| Crystal | Case | Method | Remark | E_TS relative to the gas-phase reactant [eV] |
|---|---|---|---|---|
| surface reaction IrF6_ads → IrF5_ads + F_ads on Ir(211) with 7.3 × 10¹⁴ cm⁻² of preadsorbed NH | supercell area of 1.09 nm² | RPBE//rev-vdW-DF2 | the layer rearranges into a higher form than its reference, and a lower one may exist | -0.59 |
| surface reaction MoOCl4_ads → MoCl4_ads + O_ads on Mo(321) with 7.2 × 10¹⁴ cm⁻² of preadsorbed CO | supercell area of 1.11 nm² | RPBE//rev-vdW-DF2 | the saddle has no imaginary mode on a rigid slab; the layer rearranges into a higher form than its reference, and a lower one may exist; any barrier to entering the layer is left out; further bonds break past the saddle | -2.04 |
| the reaction SiH(CH3)3* → SiH(CH3)2* + CH3* on Ru(0001) precovered with 9.8 O per nm² | 1.02 nm² cell | r2SCAN+rVV10//rev-vdW-DF2 | the same calculation in rev-vdW-DF2 missed its lab check on clean surfaces' barriers; the barrier may be too high, as the path starts above the reactants' lowest state; the layer rearranges into a higher form than its reference, and a lower one may exist; any barrier to entering the layer is left out; DFT didn't follow the whole path | -0.12 |
| the reaction Al(acac)(CH3)2* → Al(acac)(CH3)* + CH3* on Rh(100) | acac: acetylacetonate | RPBE//rev-vdW-DF2 | - | 0.47 |
| reaction IrF6* → IrF5* + F* on Si-terminated IrSi(011) (axes b < a < c) precovered with 7.6 CH3 per nm² | supercell area of 1.57 nm² | RPBE//rev-vdW-DF2 | the layer rearranges into a higher form than its reference, and a lower one may exist; any barrier to entering the layer is left out | -0.34 |
| reaction Al(CH3CH(CH2)CH3)3* → Al(CH3CH(CH2)CH3)2* + CH3CH(CH2)CH3* on Al-terminated RuAl(100) precovered with 1.9 tmm per nm² | 1.61 nm² cell, tmm: trimethylenemethane | RPBE//rev-vdW-DF2 | any barrier to entering the layer is left out | 2.18 |